DFT results

Crystal	Space group	System	experiment	Theory	Remark	Result
trigonal MgCd₂ZnO₄	No. 156	-	-	LDA	doubtful: the gap is so narrow that the bands may be inverted	hole effective mass mh* harmonically averaged over directions 0.260 m₀
TiO2	P3221	+1.6% uniaxial strain along [1-100]	unstrained TiO2 (phase not stated): band gap 3.0 eV (298 K)	HSE	-	calculated Eg 5.01 eV
tetragonal Ba₂ZrTiO₆	No. 123	[001] axis strained uniaxially by -1.6%	-	rigid-ion Morse (force field)	-	strain energy per atom 2.944 meV/atom; uniaxial normal stress (compression negative) -4.394 GPa
rhombohedral HfZrC₂	No. 166	-	-	GGA-PBE	-	DOS within ~0.2 eV of EF 0.148 states/eV per atom
HfZr3O8	P-4m2	-3% uniaxial strain along [110]	-	GGA-PBEsol	-	average transverse strain 0.726 %
monoclinic CoNiGeSi	No. 4	biaxial ε∥ = -1.5%, (010) plane	-	optB86b-vdW	-	DOS within ~0.2 eV of EF 0.473 states/eV per atom
trigonal RuNiCuAl₃	No. 156	-	-	MACE-MPA-0 (machine-learned potential)	-	bulk modulus K 164 GPa
monoclinic Y₂GeSiO₇	No. 12	[100] axis strained uniaxially by -3%	-	HSE06@PBE	-	calculated Eg 6.26 eV